Na2MnF6 [P-31m, #162], (10-10)-layered antiferromagnetic order by TM -> net magnetization 0.00 μB per atom
anti-ThCr2Si2-type Gd2BiO2 by hybrid DFT (HSE06) -> net magnetization 2.80 μB per atom
Co7Pd2 [P-62m, #189] by PBEsol+SOC -> net magnetization 1.38 μB per atom
AuCuFe2O4 [P-6m2, #187], +2.4% isotropic strain within the (0001) plane by DFT (LDA) -> net magnetization 1.00 μB per atom
La3Mn2O7 [I4/mmm, #139] by DFT-PBEsol -> net magnetization 0.54 μB per atom
Fe3MnPtNi7 [Pmmm, #47] by hybrid DFT (HSE06) -> net magnetization 1.71 μB per atom
Ti2MnCdC [I4/mmm, #139], constrained to the Sc2MnCdC lattice by GAM -> net magnetization 0.00 μB per atom
MgAg2MoSe4 [I-4, #82] by DFT (r2SCAN) (remark: not the ground state) -> net magnetization 0.25 μB per atom
ErCu2As2 [P-3m1, #164] by DFT-PBEsol -> net magnetization 0.53 μB per atom
Fe6Co [R-3m], at 1.5 GPa by rVV10 -> net magnetization 2.24 μB per atom
WTi2S6 [P-31m, #162] by hybrid DFT (HSE06) -> net magnetization 0.22 μB per atom
AgCu4CoSn2 [Pmm2, #25] by DFT-PBEsol -> net magnetization 0.07 μB per atom
MnCo5Ga4 [P4/mmm, #123] by WC -> net magnetization 0.47 μB per atom
NdNi4Cu [Cmmm, #65] by vdW-DF2 -> net magnetization 0.50 μB per atom
WMn2GaB4 [Pmmm, #47] by DFT (r2SCAN) -> net magnetization 0.50 μB per atom
V2Co4PtGeSi4 [I4mm, #107], P = 7.5 GPa by DFT (r2SCAN) -> net magnetization 0.26 μB per atom
Ca2CrO4 [I4/mmm, #139], +1.5% shear deformation between [110] and [001] by optPBE-vdW -> net magnetization 0.28 μB per atom
MnFe7 [I4/mmm, #139], +5.4% shear deformation between [100] and [001] by DFT-PBEsol -> net magnetization 1.96 μB per atom
Ce4Pt3Au [Pmm2], on the lattice of La4Pt3Au by DFT (LDA) -> net magnetization 0.31 μB per atom
MgVBr6 [R-3, #148] by DFT (r2SCAN) -> net magnetization 0.12 μB per atom
BaMnS2O8 [R-3, #148] by M06-SX -> net magnetization 0.42 μB per atom
Fe4CoPd2Ni [I4/mmm], +2.4% biaxial strain in the (001) plane, other dimensions held by DFT (r2SCAN) -> net magnetization 1.95 μB per atom
Pu4SeS3 [Pm-3m, #221] by HSEsol -> net magnetization 2.84 μB per atom
CoNi5 [P-62m, #189] by MS-B86bl -> net magnetization 0.87 μB per atom
FeRh2Ge [I4/mmm, #139], UUD spin structure by DFT-PBEsol -> net magnetization 0.31 μB per atom; vs expt.: FeRh2Ge (L21 type, tetragonally distorted, I4/mmm): saturation moment per atom = 0.547 μB (77 K, in 3 kOe field, may be unsaturated)
BaFe2Sb4O14 [C2/c, #15] by DFT (r2SCAN) -> net magnetization 0.38 μB per atom
MgCdCo2Ni2In2 [P-4m2, #115] by DFT (LDA) -> net magnetization 0.00 μB per atom
Mn2GeSe4 [I-42m] by HLE16 -> net magnetization 0.00 μB per atom
UPtSb [P63/mmc, #194] by DFT (r2SCAN) -> net magnetization 0.96 μB per atom
V2NbCo3 [P4/mmm] by r2SCAN+SOC -> net magnetization 0.62 μB per atom
Sc2FeCo3 [R-3m, #166], +1.6% (0001) biaxial strain, out-of-plane dimension fixed by DFT (r2SCAN) -> net magnetization 0.86 μB per atom
Co2Pt3Pd2 [C2/m, #12], (010)-layered antiferromagnetic order by TM -> net magnetization 0.00 μB per atom